## Zr₂Ag₃Al₂ [Cmmm]
r2SCAN results
colour CIELAB (L*): 80
colour CIELAB (a*): 0.00
colour CIELAB (b*): 3
colour CIELAB (C*): 3

## C₁₇H₁₄O₂ [Cc]
r²SCAN+rVV10 shifted to the HSE06 gap results
theoretical onset above band gap: 0.01 eV
onset of direct absorption at 10 per μm: 2.93 eV
direct absorption at 589 nm: 0.00 per μm
efficiency of an ideal solar cell 0.5 μm thick by direct absorption: 8.7 %

## lithium yttrium orthoborate (Li₆Y(BO₃)₃) [P2₁/c]
r2SCAN results
r2SCAN gap without the coupling: 5.42 eV

## C13H8BrNOS [P21]
r²SCAN+rVV10 shifted to the HSE06 gap results
refractive index at 589 nm (along b): 1.74
refractive index at 589 nm (at 26° from c): 1.99
refractive index at 589 nm (at 31° from a): 2.29

## TlPdI₂Br₆ [P1]
r²SCAN+rVV10 shifted to the HSE06 gap results
refractive index at long wavelengths: 2.90
electronic permittivity: 8.40
refractive index at 589 nm: 2.76
birefringence at long wavelengths: 1.181
birefringence at 589 nm: 1.247
onset of direct absorption at 1 per μm: 1.17 eV

## NbV8Al2 [C2/m]
r2SCAN results
net magnetic moment: 0.00 μB/atom

## AuSb [Fm-3m]
r2SCAN results
interband ε2 (3 eV): 7.0
interband ε2 (5 eV): 3.3

## Fr2NpO2Br4 [P21/c]
HSE06 results
sizes of the largest moments within atomic spheres (Np): 0.83 μB

## LiBaHoTe₃ [Cmcm]
HSE06 results
remark: 4f levels left out
theoretical band gap: 1.52 eV

## MgPd2Al3 [P6/mmm]
r2SCAN results
states at the Fermi level per eV per atom of its element (Pd 4d): 0.12
states at the Fermi level per eV per atom of its element (Al 3p): 0.30

## Ni₂InS₃ [P3̄m1]
r2SCAN results
theoretical band gap: 0.00 eV

## Li₃Tb₂YS₆ [C2/m]
r²SCAN shifted to the HSE06 gap results
remark: 4f levels left out
onset of direct absorption at 1 per μm: 3.84 eV
theoretical onset above band gap: 1.01 eV
onset of direct absorption at 10 per μm: 3.90 eV
direct absorption at 589 nm: 0.00 per μm
efficiency of an ideal solar cell 0.5 μm thick by direct absorption: 0.2 %

## Mg₂CuAu₄Sn [R3̄m]
r2SCAN results
formation energy: -0.31 eV/atom

## CsRb2OCl [Amm2]
r²SCAN+rVV10 shifted to the HSE06 gap results
theoretical onset above band gap: 0.28 eV
onset of direct absorption at 10 per μm: 4.63 eV
direct absorption at 589 nm: 1.1 per μm
efficiency of an ideal solar cell 0.5 μm thick by direct absorption: 18.1 %

## TlPdScCl6 [P312]
r²SCAN+rVV10 results
formation energy: -1.58 eV/atom

## Ac₂Ta₂O₇Cl₂ [C2/m]
r2SCAN results
mean Bader basin volume (Ac): 20.3 Å³
mean Bader basin volume (Ta): 9.6 Å³
mean Bader basin volume (O): 13.5 Å³
mean Bader basin volume (Cl): 26.1 Å³

## Hf₂Ir₆B [Fm3̄m]
r2SCAN results
states at the Fermi level per eV per atom of its element (Hf 5d): 0.067
states at the Fermi level per eV per atom of its element (Ir 5d): 0.45
states at the Fermi level per eV per atom of its element (B 2p): 0.061

## Fe₄Ni₅Pt₂ [C2/m]
r2SCAN results
states at Fermi level with spin-orbit coupling: 0.73 per eV per atom
cohesive energy with spin-orbit coupling: 4.79 eV/atom

## Ca2Al2SiO7 [P21]
r2SCAN results
hole mass (along a): 2.2 m_e
hole mass (along b): 6.2 m_e
hole mass (along c): 18 m_e

## NaMg₂VF₈ [Cmmm]
r²SCAN+U results
electron density of states mass: 20 m_e
effective density of conduction states at 300 K: 2.3e+21 per cm³
distance to the next conduction band of its spin: 1.90 eV
distance to the conduction bottom of the other spin: 1.25 eV
hole mass: 37 m_e
hole density of states mass: 15 m_e

## K₂CrO₃ [C2/c]
r²SCAN+U results
mean electron effective mass: 8.30 m_e

## Mg₃PtIn [C2/m]
r2SCAN results
absorption of a small sphere in water (400 to 700 nm): 14 μm²/μm³
absorption of a small sphere in water (700 to 1350 nm): 4.5 μm²/μm³

## LaPtZnGa2 [Imm2]
r2SCAN results
interband ε2 (0.5 eV): 51
interband ε2 (0.75 eV): 41
interband ε2 (1 eV): 41
interband ε2 (1.25 eV): 31
interband ε2 (1.5 eV): 26
interband ε2 (2 eV): 16

## Ba₂AmSbO₆ [R3̄], 121Sb Mössbauer spectrum
r2SCAN results
isomer shift against InSb (Sb): 7.81 mm/s
quadrupole coupling (Sb): 0.06 mm/s
field gradient Vzz (Sb): -0.14 ×10²¹ V/m²
field gradient's asymmetry (Sb): 0.00